r²SCAN gives Sc3FeC4 [Immm] a net magnetic moment of 0.00 μB/atom.

PBEsol gives Ni2Pd7Te [C2/m] (remark: the magnetic order is undecided) a net magnetic moment of 0.22 μB/atom.

rev-vdW-DF2 gives rhombohedral Sn2Se3 [R-3m, rhombohedral] a net magnetic moment of 0.00 μB/atom.

r²SCAN+U+rVV10 predicts that YFeAsO6 [P312] has a net magnetic moment of 0.00 μB/atom.

r²SCAN+U gives orthorhombic V2ZrO5 [Cmcm, orthorhombic] a net magnetic moment of 0.00 μB/atom.

r²SCAN+rVV10 predicts that BiPtO4 [P2] (remark: the magnetic order is undecided) has a net magnetic moment of 0.00 μB/atom.

r²SCAN predicts that CuNi3Fe5Cr3O16 [Cm] has a net magnetic moment of 0.04 μB/atom.

r²SCAN gives orthorhombic GaAu3BaS4 [P2_12_12_1, orthorhombic] a net magnetic moment of 0.00 μB/atom.

r²SCAN+rVV10 predicts that monoclinic SiSe3 [P2_1, monoclinic] has a net magnetic moment of 0.00 μB/atom.

r²SCAN+U predicts that tetragonal ZrNi2O4 [P4/mmm, tetragonal] has a net magnetic moment of 0.00 μB/atom.

r²SCAN predicts that Co2NbTe6 [C2/m] has a net magnetic moment of 0.00 μB/atom.

r²SCAN gives triclinic Ga3La5Ba [P1, triclinic] (remark: the magnetic order is undecided) a net magnetic moment of 0.04 μB/atom.

r²SCAN predicts that V8WGe [P2/m] has a net magnetic moment of 0.00 μB/atom.

HSE06 gives tetragonal VThO4 [I4_1/a, tetragonal] (remark: the magnetic order is undecided) a net magnetic moment of 0.17 μB/atom.

r²SCAN gives trigonal Pd5CaC3 [P-3m1, trigonal] a net magnetic moment of 0.00 μB/atom.

r²SCAN gives tetragonal WCaS4 [I4_1/a, tetragonal] a net magnetic moment of 0.00 μB/atom.

r²SCAN+rVV10 gives orthorhombic V2TaZrSe6 [Pmc2_1, orthorhombic] a net magnetic moment of 0.00 μB/atom.

r²SCAN gives rhombohedral Co4Ge [R-3m, rhombohedral] a net magnetic moment of 1.37 μB/atom.

r²SCAN predicts that orthorhombic TaTiTbN4 [Pnma, orthorhombic] (remark: 4f moments left out) has a net magnetic moment of 0.00 μB/atom.

r²SCAN predicts that orthorhombic ZnNiP2 [Cmcm, orthorhombic] has a net magnetic moment of 0.00 μB/atom.

r²SCAN gives Cu5AuSnGe [Pmm2] a net magnetic moment of 0.00 μB/atom.

PBEsol gives rhombohedral NbNiN2 [R-3m, rhombohedral] a net magnetic moment of 0.23 μB/atom.

r²SCAN+rVV10 gives monoclinic VGa2CoTe6 [C2/m, monoclinic] a net magnetic moment of 0.00 μB/atom.

r²SCAN+rVV10 predicts that monoclinic PdTe4 [C2/m, monoclinic] has a net magnetic moment of 0.00 μB/atom.